B2NP in R3m by optB88-vdW -> electron effective mass 0.42 mₑ
InAl2Sb3 in P3m1 by GLLB-SC -> electron effective mass 0.06 mₑ
wurtzite cadmium telluride in P6_3mc by DFT-PBEsol -> electron effective mass 0.06 mₑ; vs experiment: CdTe (zincblende, F-43m): electron mass = 0.11 m_e (300 K)
BaCaTi2O6 in P4mm, (001) plane strained biaxially by +3%, remaining dimensions unchanged by MS2 (remark: doubtful) -> electron effective mass 0.81 mₑ
Hf2ZrSnO8 in P1, +2.4% uniaxial strain along [001] by vdW-DF-C09 (remark: doubtful) -> electron effective mass 1.46 mₑ
Sn2Ge2SeS2Te in Pm, uniaxial strain ∥ [001]: +1.6% by DFT (LDA) -> electron effective mass 0.44 mₑ
Rb2Na2OBr2 in I4/mmm by DFT (LDA) -> electron effective mass 0.32 mₑ
RuSbS in P21/c, +1.5% uniaxial strain along [010] by DFT-PBEsol -> electron effective mass 0.67 mₑ
AlB5N6 in R32, -2% isotropic strain within the (0001) plane by revPBE+D3(BJ) -> electron effective mass 1.00 mₑ
α-sodium disulfide by PBEsol+D3 -> electron effective mass 0.37 mₑ
beta-tridymite silica, uniaxial strain ∥ [11-20]: +2.4% by DFT-PBEsol -> electron effective mass 0.57 mₑ; vs experiment: SiO2 (amorphous): electron mass = 0.5 m_e (film, tunnelling effective mass, thermally grown thin oxide, Fowler-Nordheim tunnelling)
CdBr2 (cadmium bromide), ultrathin sheet, keeping the CdCl2 lattice by DFT (r2SCAN) -> electron effective mass 0.39 mₑ
GeSnO2 in P4mm by DFT (LDA) -> electron effective mass 0.23 mₑ
K2TaAsO6 in Fm-3m by DFT (r2SCAN) -> electron effective mass 0.36 mₑ
NaO3Cl in P21/m by TPSS -> electron effective mass 2.40 mₑ
Sn3N4 (tin nitride) in I-43d by WC (remark: doubtful: the gap is so narrow that the bands may be inverted) -> electron effective mass 0.09 mₑ
PbCl2 (lead chloride) in P4_2/mnm by DFT (r2SCAN) -> electron effective mass 0.63 mₑ
2H-PbI2 in P-3m1, -3.6% biaxial strain in the (0001) plane, other dimensions held by PBEsol+D3(BJ) -> electron effective mass 0.25 mₑ
AlB7P8 in Pmm2 by rev-vdW-DF2 (remark: doubtful: the gap is so narrow that the bands may be inverted) -> electron effective mass 0.31 mₑ
NaMgHI2 in P2/m by DFT-PBEsol -> electron effective mass 0.48 mₑ
Ca3Mg3N4 in P2/m by DFT (r2SCAN) -> electron effective mass 0.18 mₑ
SrSnTi2O6 in P4/mmm by PBE+U (remark: doubtful) -> electron effective mass 0.68 mₑ
YGe2NbO8 in I-4 by DFT-PBE -> electron effective mass 1.76 mₑ
HgCd2S2Se in Imm2 by DFT-PBEsol (remark: doubtful: the gap is so narrow that the bands may be inverted) -> electron effective mass 0.03 mₑ
Pb2ZrHfO6 in Pmm2, (001) plane strained biaxially by +2%, remaining dimensions unchanged by DFT-PBEsol -> electron effective mass 0.34 mₑ
TiGe3O8 in Immm, keeping the TiSi3O8 lattice by DFT-PBEsol (remark: doubtful) -> electron effective mass 1.37 mₑ
MgLa2O4 in I4/mmm, (001) plane strained biaxially by +1.6%, remaining dimensions unchanged by DFT-PBE -> electron effective mass 0.66 mₑ
AlInGa2O6 in P-3m1 by DFT-PBE -> electron effective mass 0.23 mₑ
InAu7O4 in C2/m by DFT (r2SCAN) (remark: doubtful) -> electron effective mass 0.38 mₑ
Ba2TiZrO6 in P4/mmm by DFT-PBEsol -> electron effective mass 0.59 mₑ
SnGeSeTe in Pmn2_1, uniaxial strain ∥ [100]: -0.75% by rev-vdW-DF2 (remark: doubtful: the gap is so narrow that the bands may be inverted) -> electron effective mass 0.23 mₑ
TiSiO4 (titanium orthosilicate) in Cmmm by PBE+U -> electron effective mass 0.95 mₑ